Calculated properties

1. substitutional Mn on the Al sublattice at the Σ9 (221)/[1-10] STGB in CsCl-type RuAl, preferred segregation site, areal solute density 1/0.80 nm⁻²: DFT (r2SCAN) shortest Mn-Ru distance from the solute 2.51 angstrom, shortest Mn-Al distance from the solute 2.72 angstrom, net atomic charge of the Mn solute (Bader) 0.69 e, magnetic moment of the Mn solute (Hirshfeld) 3.31 μ_B, Voronoi polyhedral volume of the Mn solute atom 14.2 Å3